DFT results

InB2Al3P6 in Cm, no. 8 was studied in PBE+D3(BJ) (remark: doubtful: it includes the strain energy of another functional's geometry), where its formation energy per atom equals -0.3 eV/atom.
Cd3Se2Te in P3m1, no. 156 was studied in PET-OMat-S (machine-learned potential), where its formation energy per atom equals -0.6 eV/atom.
Within GGA-PBE, a (110) slab of Li2AgSn in Fm-3m, no. 225 (6.9 Å thick film) is found to have a computed band gap Eg of 0.0 eV.
A (010) slab of Ca2SnO4 in Pbam, no. 55 (9.7 Å thick film) was studied in GGA-PBE, where its CBM depth below vacuum equals 2.4 eV.